Compound & Symmetry & System & Method & Calculated E$_{gap}$ [eV] \\
\hline
WNbTa$_2$C$_4$ & R3m, rhombohedral & (11-20)-oriented surface, 4.7 Å thick film & HSE06 & 0.00 \\